Calculated properties

| Crystal | Space group | System | Theory | Remark | Result |
|---|---|---|---|---|---|
| AlH(acac)(a) → AlH(a) + acac(a) on iridium(111) | - | acac: acetylacetonate | optB88-vdW//rev-vdW-DF2 | the same calculation in rev-vdW-DF2 missed its lab check; the barrier may be far too high, as the path may not begin at the reactant's lowest pose; DFT didn't follow the whole path | activation barrier from the adsorbed reactant 2.06 eV |
| amorphous-phase InGaZnO4 | - | Zn atom (neighbours O at 1.98, 1.99, 1.99 and 2.05 Å; nearest metal Zn at 3.00 Å; 2.2 Å from the defect) at an O vacancy (charge +2; the missing O was bonded to 1 In, 1 Ga and 2 Zn; nearest metals Ga at 2.0 Å, Zn at 2.1 Å, Zn at 2.2 Å, In at 2.4 Å and Ga at 3.5 Å) | HSE06 ΔSCF on r²SCAN geometries | not checked against measurements; a learned potential made the glass; without the cell's charged background, about 0.2 eV higher per unit of positive charge | core-level Zn 2p binding-energy shift (relative to its element's mean in the defect-free film) 0.79 eV |
| N-doped Σ5 (210)[001] symmetric tilt grain boundary in fcc Rh | - | solute concentration per unit boundary area: 1.24 nm⁻² | RPBE | the same calculation in r2SCAN missed its lab check | segregation energy from its most stable site in bulk Rh (negative if bound) (most stable site) -1.05 eV |
| HfF4(100) with one added HfF4 unit | - | ligand transfer F* + HCl → Cl* + HF, which hands Cl to the added Hf atom (originally bonded to 6 F), 1.52 nm² cell | ωB97M-V//r²SCAN+rVV10 | r2SCAN+rVV10 missed its lab check on barriers | activation barrier (from the adsorbed state) 0.47 eV; transition-state energy (relative to the separated reactants) -0.04 eV; reverse barrier (from the adsorbed products) 0.22 eV; overall barrier (largest rise from any state to a later one, desorption included) 0.75 eV |
| LiNbO3 | R3c | LiNbO3-type, (0001)[-1100] shear, other stress components relaxed | r²SCAN | - | distance between the Li-O neighbours that the load stretches most (at 0% shear strain) 2.049 Å; distance between the Li-O neighbours that the load stretches most (at 1.4% shear strain) 2.063 Å; distance between the Li-O neighbours that the load stretches most (at 3.5% shear strain) 2.083 Å; distance between the Li-O neighbours that the load stretches most (at 7% shear strain) 2.131 Å; distance between the Li-O neighbours that the load stretches most (at 10.5% shear strain) 2.191 Å; distance between the Li-O neighbours that the load stretches most (at 14% shear strain) 2.261 Å |
| AlCl3 adsorbed on the clean ZrN(100) surface | - | adsorbed as the whole molecule, 0.73 per square nanometre | vdW-DF2 | - | shortest bond from adsorbate Al to surface N 1.86 Å |
| gas-phase dissociative ionization e⁻ + InH(NMe3) → In(NMe3)⁺ + H + 2 e⁻ | - | - | B2GP-PLYP-D3(BJ)//ωB97X-D3(BJ) | not checked against measurements | thermochemical threshold energy at 0 K 7.16 eV |
| wurtzite ZnO with Be on 8.33% of the cation sites | - | (0001) film at +1% biaxial strain, one quasi-random Zn44Be4O48 cell | r²SCAN+rVV10 | not checked against measurements | lattice constant a 3.210 Å; lattice constant c 5.071 Å |
| CH2 adsorbed on Al-terminated θ-CuAl2(001) precovered with 4.1 CH3 per nm² | - | 1.46 nm² cell | RPBE//rev-vdW-DF2 | the same calculation in rev-vdW-DF2 missed its lab check on clean surfaces; the surface itself rearranges | formation energy (against CH4(g) and H2(g)) 0.42 eV; change in adsorption energy from the clean surface (positive if weaker) -0.15 eV |
| thermal ALD of Ru on Ru(0001) using (ethylbenzene)(1,3-cyclohexadiene)Ru(0) followed by H2 | - | doses: 10 Pa for 2 s then 100 Pa for 10 s, with 5 s purges, PhEt: ethylbenzene, chd: 1,3-cyclohexadiene | a mean-field microkinetic model on rev-vdW-DF2 (worse than guessing on published processes) | this model missed its lab check; the model has no sink for the precursor's carbon, so any that stays limits growth; no growth of Ru; that may be false, as this functional puts deposition too far uphill | net Ru growth per cycle (100 °C) 0.0083 atoms/nm² |
| tetragonal (P42/nmc) Hf0.5Zr0.5O2 co-doped with Al on 6.25% and Gd on 6.25% of the cation sites, with compensating vacancies on 3.12% of the O sites | - | zero external stress, random alloy modelled by one Hf14Zr14Al2Gd2O62 SQS | r²SCAN | the same calculation in r2SCAN+rVV10 missed its lab check; the tetragonal cell is distorted, and is tetragonal only on average | mean static permittivity (at fixed strain) 27.7; lowest principal static permittivity (at fixed strain) 24.1; middle principal static permittivity (at fixed strain) 27.5; highest principal static permittivity (at fixed strain) 31.5 |
| Zr(NMe2)4 adsorbed on Mo(110), with half a layer of O in threefold hollows (2×1) | - | adsorbed as the whole molecule, 0.89 per square nanometre | vdW-DF2 | partly dissociated, with a bond stretched by over 18% | shortest bond from adsorbate Zr to surface O 2.28 Å |
| SiO2(101) (α-cristobalite, 4.9 single silanols/nm²) | - | band of the O-H stretch of hydrogen-bonded OH bonded to Si (one mode per cell) at the reacting site before the step Hf-O-H* + SiH3(NiPr2) → Hf-O-SiH3* + HNiPr2 (earlier: HfCl4 binds at O-H and loses Cl as HCl, then H2O replaces the grafted group's Cl with OH, releasing HCl (three times)), A_cell = 1.6 nm² | GGA-PBEsol | - | mean length of the stretching bonds 1.002 Å |
| amorphous HfO2 with 6.7 OH per nm² | - | tetrakis(tert-butoxo)hafnium adsorbed on a full inhibitor layer of trimethoxy(propyl)silane (bound by Si(nPr)(OMe)3 + H* → SiC5H13O2* + CH4O; 2.5 per nm²), 1.19 nm² cell | r²SCAN+rVV10 | not checked against measurements; crowded by its periodic images; one patch of a glass that a learned potential made | molecular adsorption energy (negative if bound) -0.92 eV |
| reactant complex (RC) of the protolysis SiF4(g) + N2H4(g) → SiF3NHNH2(g) + HF(g) | - | singlet state | ωB97X-D3(BJ) | - | H-F distance (bond that the reaction forms) 2.42 Å; H-F Mayer bond order (bond that the reaction forms) 0.00 |
| bond-cleaving attack of HF, accompanied by H3PO4, on the Si–N bond of the Si3N4 cluster model Si(OH)3-NHSiH3 in water | - | associative reaction path, 1 M etchant as a preformed complex, 3 added explicit waters | ωB97M-V/SMD//B3LYP-D4 | this method missed its lab check; the change with temperature is unreliable; ωB97M-V's Si-N barriers are far below those from measured etch rates | Gibbs energy barrier at 80 °C (largest rise from the reactants or any minimum reached first) 54.2 kJ/mol; log10 of the Eyring rate per bond in s⁻¹ (80 °C, 1 mol/L of preassociated etchant) 4.9; Gibbs energy barrier at 160 °C (largest rise from the reactants or any minimum reached first) 71.8 kJ/mol; log10 of the Eyring rate per bond in s⁻¹ (160 °C, 1 mol/L of preassociated etchant) 4.3 |
| amorphous In-Zn-O with In:Zn = 1:3 | - | O atom (neighbours Zn at 1.91 Å (which has 3 O), Zn at 2.00 Å (4 O), Zn at 2.01 Å (4 O), In at 2.14 Å (5 O); 3.08 Å from the defect) at an O vacancy (charge +2; the missing O was bonded to 2 In and 2 Zn; nearest metals In at 2.2 Å, Zn at 2.5 Å, Zn at 2.5 Å, In at 2.7 Å and In at 3.2 Å) | r²SCAN ΔSCF | not checked against measurements; a learned potential made the glass; without the cell's charged background, about 0.2 eV higher per unit of positive charge | core-level O 1s binding-energy shift (relative to its element's mean in the defect-free film) 0.50 eV |
| the aqueous cleavage of the Ge-Ge bond of Ge(GeH3)F2-GeH3 (a cluster model of germanium) by OH⁻ | - | 3 further explicit waters, etchant at 1 mol/L, associative path | ωB97M-V/SMD//B3LYP-D4 | this method missed its lab check; no saddle was found, so a constrained structure stands in for it | Gibbs energy of the second transition state relative to the separated reactants (Ge-Ge breaks, 25 °C) 53.0 kJ/mol |
| the aqueous cleavage of the Ge-Ge bond of GeH(GeH3)F-GeH3 (a cluster model of germanium) by F⁻ | - | 3 further explicit waters, etchant at 1 mol/L, associative path | PBE0-D3(BJ)/SMD//B3LYP-D4 | this method missed its lab check; no saddle was found, so a constrained structure stands in for it; in ωB97M-V/SMD it lies below a neighboring minimum, so is no barrier from that side | Gibbs energy of the first transition state relative to the separated reactants (Ge-F forms, 25 °C) 34.9 kJ/mol |
| first transition state in the aqueous cleavage of the Si-O bond of Si(OSiH3)2(CH3)-OSiH3 (a cluster model of a low-k organosilicate) by HF with acetic acid | - | 3 further explicit waters, etchant at 1 mol/L, its parts already together, associative path; at this point: Si-F forms and 2 H transfers | ωB97M-V/SMD//B3LYP-D4 | - | Si-O Wiberg bond order (bond to the leaving group) 0.61; intrinsic atomic orbital charge on the central Si 1.79 e; intrinsic atomic orbital charge on the leaving O -1.01 e; Si-F Wiberg bond order (forming bond) 0.18 |
| gas-phase reaction CH3CH(CH3)CH2CH(CH3)CH3 → CH3CH(CH3)CH2CHCH3 + CH3 | - | - | optB88-vdW//PBE0-D3(BJ) | not checked against measurements | reaction enthalpy at 298 K 346.4 kJ/mol |
| amorphous In-Ga-Zn oxide (In:Ga:Zn = 2:2:1) | - | O atom (bonded to 2 In and 1 Zn; 3.12 Å from the defect) at interstitial H (charge -1; as a hydroxyl; nearest metals In at 2.5 Å, In at 2.7 Å, Ga at 2.8 Å, In at 2.8 Å and In at 2.9 Å) | r²SCAN | not checked against measurements; a learned potential made the glass; metals trap two of the electrons, and in HSE06 such forms are almost never as stable as charge +1; without the cell's charged background, about 0.2 eV higher per unit of positive charge; with the core hole its sign may differ | initial-state O 1s binding-energy shift (relative to its element's mean in the defect-free film) 0.01 eV; initial-state O 1s binding-energy shift (relative to the same atom without the defect) -0.06 eV |
| splitting of chemisorbed CH2CHCHCH into adsorbed CHCHCHCH and a hydrogen adatom on Si-terminated C54-type TiSi2(111) | - | - | r²SCAN+rVV10//rev-vdW-DF2 | the same calculation in rev-vdW-DF2 missed its lab check; the surface itself rearranges | activation barrier from the adsorbed reactant 1.08 eV |
| atomic N adsorbed on TiN(111), with a full layer of O in the places of the next N, and H on one O in three | - | coverage of 1.08 nm⁻² | r²SCAN+rVV10 | an idealized termination; a bond of the surface opens | shortest bond from adsorbate N to surface Ti 1.85 Å |